crystal, symmetry, system, theory, result
cubic Ir, Fm-3m, "Ti_Ir at the 1/2⟨110⟩ edge dislocation, slip vector 1/2⟨110⟩ on (111), line sense along ⟨112⟩, one defect per 9.4 Å of dislocation length", PBEsol, "nearest-neighbor distance of Ti in the bulk 2.69 Å; q_Löwdin(Ti), bulk 0.27 e"
cubic SiC, F-43m, "substitutional Ti on the Si sublattice at an anti-phase boundary on (110), after shear displacement parallel to the boundary plane, starting from the ideal structure, defect charge q = 0", r²SCAN, "dNN(Ti), site closest to fault plane 1.997 Å; nearest-neighbor distance of Ti far from the fault 1.999 Å; relaxation volume far from the fault 5.3 Å^3"
Cu, Fm-3m, "Ti on Cu's site at the 1/2⟨110⟩ edge dislocation, Burgers vector 1/2⟨110⟩, line along ⟨112⟩, glide plane (111), one defect per 8.7 Å of line", PBEsol, nearest-neighbor distance of Ti at the dislocation core 2.5 Å; net charge of Ti at the dislocation core from Löwdin population analysis -0.07 e; distance of the lowest-energy site from the dislocation core centre 4.3 Å; ΔV/V (Voronoi) of its most favorable site in the clean core 5.9 %
cubic W, Im-3m, "Ti_W at the 1/2⟨111⟩ edge dislocation, slip vector 1/2⟨111⟩ on (110), line sense along ⟨112⟩, one defect per 7.7 Å of dislocation length", PBEsol, nearest-neighbor distance of Ti at the dislocation core 2.71 Å; net charge of Ti at the dislocation core from Löwdin population analysis 0.36 e; distance of the lowest-energy site from the dislocation core centre 1.7 Å; ΔV/V (Voronoi) of its most favorable site in the clean core 16.7 %
Pt, Fm-3m, "Ti on Pt's site at the 1/2⟨110⟩ 60° dislocation, Burgers vector 1/2⟨110⟩, line along ⟨110⟩, glide plane (111), one defect per 8.3 Å of line", PBEsol, "nearest-neighbor distance of Ti in the bulk 2.72 Å; q_Löwdin(Ti), bulk 0.36 e"